With HSE06 (partly with r2SCAN force constants) + T-matrix and Boltzmann transport, we obtain for a vacancy on Al's site in wurtzite AlN [P63mc] (charge -3, no free-carrier scattering, 1e20 defects/cm³) (remark: the same calculation in r2SCAN missed its lab check on dopants that give free carriers; the defect's scattering is probably a little low; a lower structure may have been missed; this charge state may not be the stable one) a κ_lat perpendicular to c at 300 K of 139 W m-1 K-1 and a c-axis lattice thermal conductivity κL at 300 K of 130 W m-1 K-1. Calculations on H in an interstitial position in carbon (C) [Fd-3m] (trigonal D3d center with net charge -1) with RPBE at r2SCAN's lattice yield an average H–C bond length over 2 bonds to the defect H of 1.163 Å. Calculations on the gas-phase reaction Rh(MeCp)(CO)2 + H2 → RhH(CO)2 + MeCpH with ωB97M-V//PBE0-D3(BJ) (remark: not checked against measurements; the saddle lies below the separated products; oxidative addition wasn't searched) yield a ΔH^‡ at 298 K for one step, referenced to isolated reactants of 153.5 kJ/mol, a ΔG‡ (298 K, 1 bar), one step, relative to separated reactants of 186 kJ/mol, a ΔG‡ (500 K, 1 bar), one step, relative to separated reactants of 210 kJ/mol and a ΔG‡ (700 K, 1 bar), one step, relative to separated reactants of 235 kJ/mol. Calculations on Mo(C6H6)2(a) → Mo(C6H6)(a) + C6H6(a) on Mo(110) precovered with 4.6 × 10¹⁴ NH/cm² (surface cell area 1.75 nm²) with harmonic transition-state theory on rev-vdW-DF2 (remark: this method missed its lab check on clean surfaces' barriers; the saddle is mainly another motion than the bond's breaking; may be too fast, as any rise to the separated fragments isn't counted) yield a decadic logarithm of the forward rate coefficient in s⁻¹ at 200 °C of 0.7, a decadic logarithm of the forward rate coefficient in s⁻¹ at 300 °C of 2.8 and a decadic logarithm of the forward rate coefficient in s⁻¹ at 400 °C of 4.3. With harmonic transition-state theory on optB88-vdW//rev-vdW-DF2, we obtain for the reaction C2H4* → 2 CH2* on Si-terminated TaSi2(10-12) (remark: the same calculation in rev-vdW-DF2 missed its lab check on barriers; the surface itself rearranges) a decadic logarithm of the forward rate coefficient in s⁻¹ at 200 °C of 4.1, a decadic logarithm of the forward rate coefficient in s⁻¹ at 300 °C of 5.8, a decadic logarithm of the forward rate coefficient in s⁻¹ at 400 °C of 6.9, a log10 of the reverse reaction rate per site in s⁻¹ at unit coverages and 300 °C of 2.0 and a common logarithm of the reaction probability per molecule striking the surface from the gas at 300 °C of -3.1. Calculations on hafnium-doped wurtzite Al0.67Sc0.33N (12.5% of the cation sites) with 4.17% compensating cation vacancies (zero stress, one Al24Sc16Hf6N48 special quasirandom structure (SQS)) with DFT-r2SCAN yield an open-circuit longitudinal sound velocity along the c axis of 7.23 km s⁻¹. Calculations on one impact of a neutral 25 eV Ar atom on Si(100)-(2×1), with one F on each dimer atom (incident along the normal, aimed at a point 0.1 Å from the highest Si atom, on a line that passes 0.59 Å from F 1.5 Å above the top and 0.10 Å from Si at the top, slab at 0 K) with PBEsol on r2SCAN geometries (remark: not checked against measurements; one trajectory, not a mean) yield a reaction energy for initial slab + free projectile → relaxed slab + outgoing species at rest of 2.80 eV. With ωB97X-D3(BJ), we obtain for gaseous MoH(CO)3⁻ (singlet, anion of: tricarbonylhydridomolybdenum) a zero-point energy of 0.803 eV, a minimum harmonic frequency ω_min of 89 1/cm and a maximum harmonic vibrational wavenumber of 2009 1/cm. Calculations on H interstitial near the amorphous Hf0.5Zr0.5O2/amorphous SiO2 interface (z = 4.5 Å into a-Hf0.5Zr0.5O2 (z = 0 at interface 1), nearest bonded atoms 1 O at q = +2, 1 Hf and 1 Zr at q = -2) with DFT-r2SCAN (remark: one site in one model; its depth differs with its charge; the same calculation in HSE06 missed its lab check) yield an ε(+1/-1) − E_VBM, a-Hf0.5Zr0.5O2 of 3.12 eV. Calculations on the elementary step Al(C2H5)3* + TaF5* → Al(C2H5)3F* + TaF4* on Al-terminated Al3Ta(110) with RPBE//rev-vdW-DF2 (remark: this method puts whole depositions too far uphill) yield a ΔrE for separately adsorbed species of -0.70 eV. With r2SCAN+rVV10//rev-vdW-DF2, we obtain for the reaction 51/13 Al3Ta(s) + Ta(N(CH3)2)5(g) → 22/13 Al4C3(s) + 5 AlN(s) + 64/13 TaC(s) + 15 H2(g) (remark: this method missed its lab check, putting depositions too far uphill) an electronic energy change of the reaction, ΔE of -13.82 eV, a reaction Gibbs energy at 200 °C with all gaseous species at partial pressures of 1 bar of -24.52 eV, a reaction Gibbs energy at 300 °C with all gaseous species at partial pressures of 1 bar of -26.04 eV and a reaction Gibbs energy at 400 °C with all gaseous species at partial pressures of 1 bar of -27.60 eV. With ωB97M-V//r2SCAN+rVV10, we obtain for AlCl3 on Si-CH3-terminated α-cristobalite SiO2(101) (4.9 Si-CH3 per nm²) (molecularly adsorbed at 0.61 per nm²) (remark: not checked against measurements; counts from the monomer, though the vapour can be largely dimers) an adsorption energy E_ads (negative = exothermic) of -0.91 eV. With optB88-vdW//rev-vdW-DF2, we obtain for an adlayer of CO on Si-terminated TiSi(210) (axes b < c < a) (0.97 nm² cell) (remark: not checked against measurements) an average binding energy per adsorbate at 1.0 per nm², with negative meaning bound of -1.35 eV, an average binding energy per adsorbate at 2.1 per nm², with negative meaning bound of -1.37 eV, an average binding energy per adsorbate at 4.1 per nm², with negative meaning bound of -1.34 eV, an average binding energy per adsorbate at 6.2 per nm², with negative meaning bound of -1.33 eV, an average binding energy per adsorbate at 8.2 per nm², with negative meaning bound of -1.30 eV and an average binding energy per adsorbate at 9.2 per nm², with negative meaning bound of -1.23 eV. Calculations on molybdenum disilicide (MoSi2) [I4/mmm] (C11b, tension ∥ [100] plus a constant hydrostatic stress σh = 2 GPa (tensile), other σij relaxed, σ and ε referenced to the state under σh alone) with DFT-r2SCAN (remark: past the first instability in r2SCAN) yield a tensile stress (true) at 15% extension of 38.2 GPa, a tensile stress (true) at 16.6% extension of 39.4 GPa, a tensile stress (true) at 17.5% extension of 38.9 GPa, a tensile stress (true) at 18.1% extension of 38.3 GPa, a tensile stress (true) at 18.8% extension of 36.5 GPa and a tensile stress (true) at 20% extension of 32.7 GPa. With vdW-DF2, we obtain for atomic oxygen on the bare NiAl(110) surface (1.08/nm² coverage) a length of the shortest adsorbate-to-surface O-Al bond of 1.81 Å. With r2SCAN ΔSCF on r2SCAN+rVV10 geometries, we obtain for a C atom (in C5H9N2, which has no bond to the surface; bonded to H, C and N; one of 2 alike) of reacted 1,3-dimethylimidazol-2-ylidene (turned into C5H9N2 (with H from the slab, with no bond to the surface)) on (111) surface of TiN with a full oxygen overlayer where the next nitrogen layer would lie and hydrogen on every third oxygen atom (adsorption density 1.08 nm⁻²) (remark: not checked against measurements; an idealized termination; other products may be lower) an initial-state part of the C 1s shift (relative to C bonded to H, C and N in gaseous IMe, after adding the adsorbate-free surface's work function) of 2.01 eV.